First-principles data

| Formula | Case | Method | Remark | Initial-state chemical shift of the In 1s binding energy from its mean in the defect-free film [eV] | Initial-state In 1s core-level binding energy shift relative to the same atom in the defect-free structure [eV] |
|---|---|---|---|---|---|
| amorphous 5:1:6 indium-gallium-zinc oxide | In atom (bonded to 5 O; 2.83 Å from the defect) at an O vacancy (charge +2; the missing O was bonded to 3 In and 1 Ga; nearest metals In at 2.4 Å, In at 2.5 Å, Ga at 2.6 Å, In at 2.8 Å and Zn at 3.4 Å) | r2SCAN meta-GGA | not checked against measurements; a learned potential made the glass; without the cell's charged background, about 0.2 eV higher per unit of positive charge; with the core hole its sign may differ | 0.00 | 0.21 |